DFT results

According to transition-state theory on optB88-vdW//r2SCAN+rVV10, 2,2,6,6-tetramethyl-3,5-heptanedione (enol) adsorbed on methylated amorphous SiO₂ as a model for SiOCH, with 2.8 Si–CH₃ nm⁻² and 1.4 OH nm⁻² (surface cell area 1.45 nm², p = 10 Pa) (remark: not checked against measurements; one patch of a glass that a learned potential made; the slab may have a lower form) has a log10 of the equilibrium fractional coverage by the intact molecule at 250 °C, ignoring reactions of -2.6.
According to transition-state theory on r2SCAN+rVV10, MoOF4 adsorbed on a full inhibitor layer of butanethiol (bound by BuSH → C4H9S* + ½ H2; 5.6 per nm²), less one molecule per cell, on bare TiN(100) (1.78 nm² cell, gas at 10 Pa) (remark: not checked against measurements; it binds more strongly between the inhibitors; the adsorbed precursor is ionized, so this holds only at about one per cell; the reference layer relaxed to a lower form; with estimated vibrations) has a log10 of the equilibrium fractional coverage by the intact molecule at 400 °C, ignoring reactions of -6.1.
At the transition-state theory on ωB97M-V//r2SCAN+rVV10 level, Mo(CO)6 adsorbed on a full inhibitor layer of ethanethiol (bound by EtSH + OH* → C2H5S* + H2O; 4.5 per nm²) on a-Al₂O₃ (7.2 OH/nm²) (surface cell area 1.11 nm², p = 10 Pa) (remark: not checked against measurements; one patch of a glass that a learned potential made; the slab has a lower form; with estimated vibrations) shows a log10 of the equilibrium fractional coverage by the intact molecule at 250 °C, ignoring reactions of -8.0.
According to transition-state theory on r2SCAN+rVV10, dicarbonyl(cyclopentadienyl)cobalt adsorbed on a full inhibitor layer of aniline (bound by aniline → C6H6N* + ½ H2; 1.9 per nm²), less one molecule per cell, on clean (0001) facet of Ru (surface cell area 1.57 nm², p = 10 Pa) (remark: not checked against measurements; with estimated vibrations) has a log10 of the equilibrium fractional coverage by the intact molecule at 250 °C, ignoring reactions of 0.0.
According to transition-state theory on r2SCAN+rVV10, bis(tert-butylimido)bis(dimethylamido)molybdenum adsorbed on a full inhibitor layer of trimethoxy(propyl)silane (bound by Si(nPr)(OMe)3 → SiC5H13O2* + CH2O* + ½ H2; 2.0 per nm²), less one molecule per cell, on clean (110) facet of W (surface cell area 1.48 nm², p = 10 Pa) (remark: not checked against measurements; the reference layer relaxed to a lower form; with estimated vibrations) has a log10 of the equilibrium fractional coverage by the intact molecule at 250 °C, ignoring reactions of -0.2.
According to transition-state theory on ωB97M-V//r2SCAN+rVV10, (ethylcyclopentadienyl)(pyrrolyl)ruthenium adsorbed on amorphous Si3N4 with 4.3 NH2 and 4.3 NH per nm² (1.16 nm² cell, gas at 10 Pa) (remark: not checked against measurements; one patch of a glass that a learned potential made; the slab has a lower form) has a log10 of the equilibrium fractional coverage by the intact molecule at 250 °C, ignoring reactions of -4.7.
According to transition-state theory on optB88-vdW//r2SCAN+rVV10, dimethylbis(methylcyclopentadienyl)hafnium adsorbed on a full inhibitor layer of (dimethylamino)trimethylsilane (bound by SiMe3(NMe2) + H* → SiC3H9* + C2H7N; 2.5 per nm²) on a-HfO₂ (6.7 OH/nm²) (surface cell area 1.19 nm², p = 10 Pa) (remark: not checked against measurements; one patch of a glass that a learned potential made; with estimated vibrations) has a log10 of the equilibrium fractional coverage by the intact molecule at 250 °C, ignoring reactions of -5.6.